Compound; Case; Method; Remark; Spin-only total magnetic moment of the supercell, charge state -2 [μB]; Shortest C-C distance across the vacancy in charge state -2 [Å]; Maximum Hirshfeld spin moment on a single atom (C), charge state -2 [μB]
V_Si near the SiO2/4H-SiC(1-100) interface; 5.6 Å into the 4H-SiC from interface 2, at a site bonded to 4 C; HSE06; one site in one model; 2; 3.29; 0.55